Simulation summary

With r²SCAN+rVV10, we obtain for PbI2 in P4/nmm a theoretical density of 6.65 g/cm³, an energy above the lowest-energy combination of other phases of 145 meV per atom and a cohesive energy of 2.59 eV/atom. When PbI2 (P-3m1) is measured, the cohesive energy is 139.7 kcal/mol. When PbI2 (hexagonal (brucite type), P-3m1) is measured, the density is 6.16 g/cm³. With HSE (33% exact exchange) defect energies in mass action, we obtain for a crystal of GaSb with zinc doping of 10^19.35 per cm³, thermally annealed at 450 °C following 690 °C growth at anion share 0.72 under hydrogen at 10^−2 bar (remark: in holes, at the solubility limit) a log10 of the doping limit in cm⁻³ of 20.53. With DFT-PBEsol, we obtain for Si-face 3C-SiC(111) with 1/3 ML each of CH3, H and P under +1% strain (remark: counted from the hydrogen-terminated face) an induced surface stress of 2.10 N/m. With PBEsol, we obtain for Si: silicon with 1 Al and 1 F added, in charge state +1, structure dab14f a relative energy (starting structure = 0) of 0.00 eV. Calculations on InAsO4 in I4_1/a with r²SCAN+rVV10 yield a theoretical density of 6.52 g/cm³ and a cohesive energy of 4.50 eV/atom. Calculations on BiSF in P2_1/m with DFT-HSE06 yield a theoretical electronic band gap of 2.29 eV. Calculations on BaAu2Te2 in P-3m1 with r²SCAN+rVV10 yield a magnetization M of 0.00 μB/atom. Calculations on Y5Sn3 in P6_3/mcm with DFT-r2SCAN yield a theoretical density of 5.80 g/cm³, an energy above the lowest-energy combination of other phases of -90 meV per atom, a cohesive energy of 4.66 eV/atom and an electronic DOS g(E_F) of 0.51 per eV per atom.